Computed values

ordered Cs₀.₅Rb₀.₅NaZnS₂ (C2, #5) was studied in B3PW91 (remark: doubtful: it includes the strain energy of another functional's geometry), where its alloy formation enthalpy from the C2/c parent compounds CsNaZnS₂ and RbNaZnS₂ equals 2.007 meV/atom.